| crystal | space group | case | method | result |
|---|---|---|---|---|
| tungsten (W) | Pm$\bar{3}$n | vacancy-mediated migration of Fe, substitutional on the W site, paired with V_W | PBEsol on r2SCAN geometries | magnetic moment of Fe (at the transition state) 1.23 μB |
| cobalt disilicide (CoSi$_2$) | Fm$\bar{3}$m | Fe$_{\mathrm{Si}}$ defect | optB86b-vdW on r2SCAN geometries | magnetic moment of Fe 1.86 μB |
| Ti$_2$AlN | P6$_3$/mmc | Fe$_{\mathrm{i}}$ migration | RPBE on r2SCAN geometries | magnetic moment of Fe (in the lowest state) 1.42 μB |
| zirconium diboride (ZrB$_2$) | P6/mmm | Fe$_{\mathrm{i}}$ migration | optB86b-vdW on r2SCAN geometries | magnetic moment of Fe (in the lowest state) 0.18 μB |
| rhenium (Re) | P6$_3$/mmc | vacancy-mediated migration of Fe, substitutional on the Re site, paired with V_Re | PBEsol on r2SCAN geometries | magnetic moment of Fe (in the lowest state) 0.17 μB |
| Mo3Si | Pm-3n | Fe on Mo's site | PBEsol on r2SCAN geometries | magnetic moment of Fe 1.33 μB |